DFT results

MoPtS4 [P2/m] by PBE+D3(BJ) -> density 6.490 g/cm³, mean distance to the nearest neighbour 2.404 Å, lattice constant a 5.092 Å, lattice constant b 3.385 Å, lattice constant c 6.225 Å, β of the conventional cell 91.16 °
B6NSb5 [P3m1] by DFT (LDA) -> density 5.978 g/cm³, mean distance to the nearest neighbour 2.087 Å, lattice constant a 3.577 Å, lattice constant c 17.24 Å, mean distance from the N site to its 4 nearest neighbours 1.966 Å
La2InPbSi2 [Imm2] by DFT-PBEsol -> density 6.984 g/cm³, mean distance to the nearest neighbour 2.820 Å, lattice constant a 4.248 Å, lattice constant b 4.314 Å, lattice constant c 17.02 Å, mean distance from the In site to its 3 nearest neighbours 2.578 Å
HfZr2SiO8 [Pmmm] by DFT-PBEsol -> density 6.207 g/cm³, mean distance to the nearest neighbour 1.969 Å, lattice constant a 3.114 Å, lattice constant b 6.606 Å, lattice constant c 6.724 Å, mean distance from the Si site to its 8 nearest neighbours 2.222 Å
Hf2ZrGeO8 [Pmm2] by DFT-PBEsol -> density 8.317 g/cm³, mean distance to the nearest neighbour 2.004 Å, lattice constant a 3.503 Å, lattice constant b 3.516 Å, lattice constant c 10.52 Å, mean distance from the Ge site to its 4 nearest neighbours 1.963 Å
B2SbAs [P-4m2] by DFT-PBEsol -> density 5.764 g/cm³, mean distance to the nearest neighbour 2.141 Å, lattice constant a 3.537 Å, lattice constant c 5.027 Å, mean distance from the As site to its 4 nearest neighbours 2.110 Å
rhombohedral KNbO3 by DFT-PBE -> density 4.459 g/cm³, mean distance to the nearest neighbour 2.071 Å, lattice constant a 5.735 Å, lattice constant c 7.061 Å, mean distance from the K site to its 6 nearest neighbours 2.826 Å; vs observed: KNbO3 (rhombic, Amm2): density = 4.64 g/cm³
TaSiGeC [R3m] by DFT-PBE -> density 7.185 g/cm³, mean distance to the nearest neighbour 2.068 Å, lattice constant a 3.490 Å, lattice constant c 19.30 Å, mean distance from the Ta site to its 3 nearest neighbours 2.125 Å
SnZnO2 [R3m] by DFT-PBEsol -> density 6.049 g/cm³, mean distance to the nearest neighbour 2.052 Å, lattice constant a 3.287 Å, lattice constant c 19.02 Å, mean distance from the Sn site to its 4 nearest neighbours 2.336 Å
In10GaGe [C2] by DFT-PBE -> density 6.803 g/cm³, mean distance to the nearest neighbour 3.254 Å, lattice constant a 11.41 Å, lattice constant b 5.676 Å, lattice constant c 10.19 Å, β of the conventional cell 107.2 °
Ga4SbAs3 [P-43m], uniaxial strain ε = -1.5% along [110] by DFT-PBEsol -> density 5.424 g/cm³, mean distance to the nearest neighbour 2.478 Å, shortest distance from Ga to its first shell of neighbours 2.463 Å, longest distance from Ga to its first shell of neighbours 2.585 Å, mean transverse strain 0.379 %
LaAg2 [P6/mmm] by DFT-PBEsol -> density 8.385 g/cm³, mean distance to the nearest neighbour 2.930 Å, lattice constant a 4.772 Å, lattice constant c 3.561 Å, mean distance from the Ag site to its 3 nearest neighbours 2.755 Å